According to Meep, on PBEsol with the gap of HSE06, TaZr3LiN6 (C2) (gap: HSE06, wavelength: 248, period: 100, width: 30, height: 150) has a 248 nm extinction ratio as a wire-grid polarizer of 45.2 dB and a TM transmittance of the wire-grid polarizer at 248 nm of 40 %.